{"formula": "Cs2Ti2O5", "sg": "C2/m", "xc": "r²SCAN", "calculated band gap [eV]": 3.91}
{"formula": "Gd2RuC2Br", "sg": "No. 38", "xc": "r2SCAN+rVV10", "net magnetic moment [μB per atom]": 2.47}
{"formula": "NbZnGa2", "sg": "No. 119", "xc": "r²SCAN", "density [g/cm³]": 7.92, "cohesive energy [eV/atom]": 3.67, "states at Fermi level [per eV per atom]": 0.31}
{"formula": "Li2ZrV2O5", "sg": "No. 15", "xc": "r²SCAN", "volume [Å³ per atom]": 9.6}
{"formula": "bastnäsite-(Y) (Y(CO3)F)", "xc": "PBE0", "calculated least direct gap [eV]": 7.49, "density [g/cm³]": 4.44, "energy above competing phases [meV/atom]": 1}
{"formula": "SrHf2O4F2", "sg": "No. 15", "xc": "r²SCAN", "net magnetic moment [μB per atom]": 0.00}
{"formula": "ScCoH6", "sg": "No. 166", "xc": "r²SCAN", "calculated band gap [eV]": 1.25}
{"formula": "RbTlBr4", "sg": "No. 88", "xc": "r2SCAN+rVV10", "volume [Å³ per atom]": 37.1}
{"formula": "ScRu2Sb", "sg": "No. 225", "xc": "r2SCAN+rVV10", "formation energy [eV per atom]": -0.67}
{"formula": "Cs2Hg6S7", "sg": "P42nm", "xc": "HSEsol", "formation energy [eV per atom]": -0.54}
{"formula": "Tl2Hg3Ge2Te8", "sg": "P222", "xc": "r2SCAN+rVV10", "net magnetic moment [μB per atom]": 0.00}
{"formula": "MnTiO2F4", "sg": "No. 1", "xc": "r2SCAN+U", "largest atomic moment [μB]": 2.39, "magnetisation [T]": 0.00, "lead of parallel spins over the best other order [meV per magnetic atom]": -4}
{"formula": "Fe3NiZnB4", "sg": "No. 44", "xc": "r²SCAN", "net magnetic moment [μB per atom]": 0.62}
{"formula": "Na2PtC2", "sg": "No. 164", "xc": "r2SCAN+rVV10", "density [g/cm³]": 4.97, "energy above competing phases [meV/atom]": 24, "cohesive energy [eV/atom]": 4.85}
{"formula": "Ba2CrF6", "sg": "No. 2", "xc": "r2SCAN+U", "volume [Å³ per atom]": 15.4}
{"formula": "L10 MnIr", "sg": "P4/mmm", "case": "double counting: fixed, kelvin: 600", "xc": "PBEsol+DMFT at 600 K with a fixed double counting, paramagnetic", "paramagnet's gap by DMFT [eV]": 0.0, "paramagnet's largest lasting local moment along one axis by DMFT [μB]": 2.9, "largest instantaneous local moment along one axis by DMFT [μB]": 3.28}